First-principles data

Within rev-vdW-DF2, MoF5* on Si-terminated tetragonal MoSi2(112) precovered with 16.9 Si*/nm² (1.24 nm² surface supercell) (remark: the surface itself rearranges; the layer rearranges into a lower form than its reference; an adsorbed state may be short-lived; a ligand has nearly left the adsorbed molecule; the layer has a lower arrangement that the search missed) is found to have a nearest-neighbour Mo_ads–Si_surf distance of 2.53 Å, a nearest-neighbour F_ads–Si_surf distance of 1.69 Å and a d_max(Mo-F) within the adsorbate of 2.48 Å.